Computed values

NiMoN2 (P6_3/mmc, no. 194) by r²SCAN → density 8.05 g/cm³, energy above competing phases 5 meV/atom, cohesive energy 5.29 eV/atom, states at Fermi level 0.07 per eV per atom
CuCoO(AsO4) (Pnnm, no. 58) by r2SCAN+U+rVV10 → density 4.47 g/cm³, energy above competing phases 69 meV/atom
SrMn(CO3)2 (P6_3/mmc, no. 194) by r2SCAN+U → density 3.21 g/cm³, energy above competing phases 326 meV/atom
Ba3Fe2Sc2Nb2As2N6S (I4/mmm, no. 139) by r²SCAN → density 5.55 g/cm³, cohesive energy 5.34 eV/atom, states at Fermi level 0.075 per eV per atom
Pa2GaC2 (I4/mmm, no. 139) by r²SCAN → density 11.26 g/cm³, cohesive energy 6.61 eV/atom, states at Fermi level 0.622 per eV per atom
LuVBi2 (C2/m, no. 12) by r2SCAN+rVV10 → density 10.23 g/cm³, energy above competing phases 53 meV/atom, cohesive energy 4.08 eV/atom, states at Fermi level 0.21 per eV per atom
CaCoNi2 (R-3m, no. 166) by r²SCAN → density 6.15 g/cm³, energy above competing phases 68 meV/atom, cohesive energy 4.05 eV/atom, states at Fermi level 0.79 per eV per atom
Zn2Nb2Se5 (Pca21) by r2SCAN+rVV10 → density 5.91 g/cm³, energy above competing phases 80 meV/atom, cohesive energy 4.25 eV/atom, states at Fermi level 0.20 per eV per atom
CuSeS3 (P2_1, no. 4) by r2SCAN+rVV10 → density 3.97 g/cm³, energy above competing phases 38 meV/atom, cohesive energy 3.30 eV/atom, states at Fermi level 0.31 per eV per atom
Ba2OsC2 (I4/mmm, no. 139) by r²SCAN → density 6.44 g/cm³, energy above competing phases 654 meV/atom, cohesive energy 4.92 eV/atom, states at Fermi level 0.14 per eV per atom
Ru3Ge7 (Im-3m, no. 229) by r²SCAN → density 8.25 g/cm³, energy above competing phases 88 meV/atom, cohesive energy 4.76 eV/atom, states at Fermi level 0.42 per eV per atom
MnFeO3 (C2/c, no. 15) by r2SCAN+U → density 5.07 g/cm³ [experiment: MnFeO3 (bixbyite, Ia-3): density = 4.945 g/cm³]